Formula, Space group, System, Method, Remark, WF [eV]
(10-10) Cu4Ca2SiGe surface, P-3m1, 7.1 Å film, optB88-vdW, -, 3.60
(11-20) TiHfN2 surface, R-3m, 4.6 Å film, HSE06, -, 3.19
(001) VIn2O5 surface, Cmcm, 15.4 Å film, PBEsol, -, 5.14
(010) Ni5MgP2 surface, Immm, 9.6 Å film, r²SCAN, -, 4.07
ZrLiSe2, -, "(11-20) film, about 11 Å thick", PBEsol, -, 4.21
VAu, P21/m, "(010) surface, 8.2 Å film", r²SCAN, -, 4.19
(100) InIr2Hf surface, I4/mmm, 8.6 Å film, MS-PBEl, -, 4.24
Mg4Pt2GaGe, P-6m2, "(11-20) surface, 4.4 Å film", PBEsol, -, 3.89
(001) Pt2YGe surface, Pnma, 8.3 Å film, BLYP, -, 3.16
Au8Cu, I4/mmm, "(001) surface, 7.9 Å film", HSE06, doubtful, 4.86
(101) anti-rutile dititanium nitride surface, -, 10.2 Å film, r²SCAN, -, 3.03
Ga2Ru2La2C, -, "(100) film, about 13 Å thick (on the ordered crystal's own axes)", HSE06, -, 3.59
(110) AlCoVTi surface, F-43m, 10.5 Å film, LDA, -, 4.70
Al3Ni2Mn, -, "(110) film, about 8 Å thick", r²SCAN, -, 4.75
(010) PtMoHf2Si2 surface, Pmn21, 13.4 Å film, r2SCAN+rVV10, -, 4.80
Co2Pt, Pnma, "(100) surface, 5.1 Å film", PBEsol+SOC, -, 4.85
(100) Sn4Rh surface, P4/nbm, 12.6 Å film, LDA, -, 4.33
(101) Sn4AuIr surface, P4/mmm, 7.5 Å film, HISS, doubtful, 4.43
AuIr2Y3Mg3, -, "(10-10) film, about 13 Å thick (on the ordered crystal's own axes), with Sc for the outermost Y", BLYP, -, 2.27
Ti4InGeN2, P-6m2, "(11-20) surface, 4.5 Å film", vdW-DF3-opt1, -, 3.71
Hf6Al2N, Fm-3m, "(111) surface, 10.0 Å film", HSE06, -, 4.20
(110) FeSc2Mg surface, P4/mmm, 6.6 Å film, r²SCAN, -, 3.69
(001) Sc2Ge surface, P4/nmm, 7.4 Å film, HSE06, -, 3.27
Mn3VTe8, R-3m, "sheet, 2 layers", rVV10, -, 4.90
(0001) Sn2Ta surface, P6222, 9.8 Å film, HSE06, -, 4.31
(100) SnNiSc surface, Pnma, 9.9 Å film, GAM, -, 4.11
HfTiSiGe, P21/m, "(010) surface, 3.7 Å film", r²SCAN, -, 4.10
(110) GaZnRhIr surface, F-43m, 4.2 Å film, rev-vdW-DF2, -, 5.11
(10-11) Fe6ZrGe6 surface, P6/mmm, 7.6 Å film, r²SCAN, not the ground state; doubtful, 4.58
BaCaSi, Pnma, "(100) surface, 8.4 Å film", PBEsol, -, 3.51
(11-20) Ni3Pd surface, R-3m, 3.9 Å film, LDA+SOC, -, 4.99
(110) In2Ir3V surface, P4/mmm, 8.2 Å film, LDA, -, 4.91